Computed values

Q: What does PET-OMAD-S (machine-learned potential) give for monoclinic Pt2 S6 Se1 Ta2 Te1 (Cm, no. 8)?
A: The E_f is -0.6 eV per atom.

Q: What does r2SCAN+D3(BJ) give for monoclinic Ge2 S1 Se5 Zr1 (Cm, no. 8)?
A: The E_f is -0.6 eV per atom.

Q: What does SevenNet-l3i5 (machine-learned potential) give for CsRbK2Ca4P4 (I4mm)?
A: The E_f is -0.8 eV per atom.

Task: estimate the DFT-HSE06 result for tetragonal Au1 P2 Zr1 (P4/nmm, no. 129) (remark: doubtful: it includes the strain energy of another functional's geometry).
Answer: E_f -0.6 eV per atom

Task: estimate the DFT-HSE06 result for ZnAl2S2TeSe (P1).
Answer: E_f -0.9 eV per atom

Task: estimate the DFT-r2SCAN result for orthorhombic Ni5 Si3 (Cmmm, no. 65).
Answer: E_f -0.5 eV per atom

Task: estimate the TM result for CaZnOTe (P63mc).
Answer: E_f -1.6 eV per atom

Task: estimate the DFT-r2SCAN result for YTaN2O (P3221).
Answer: E_f -2.2 eV per atom

Q: What does PET-OMat-S (machine-learned potential) give for monoclinic Cu2 In2 Pd3 (C2/m, no. 12)?
A: The E_f is -0.3 eV per atom.

Task: estimate the DFT-HSE06 result for tetragonal Al1 N1 Ta1 (P4/nmm, no. 129) (remark: doubtful: it includes the strain energy of another functional's geometry).
Answer: E_f -0.7 eV per atom

Task: estimate the DFT (LDA) result for orthorhombic Ba1 Mg2 Pd1 (Cmcm, no. 63) (remark: doubtful: it includes the strain energy of another functional's geometry).
Answer: E_f -0.5 eV per atom

Q: What does PET-OMat-S (machine-learned potential) give for orthorhombic Ba6 Hg1 In3 Zn2 (Immm, no. 71)?
A: The E_f is -0.4 eV per atom.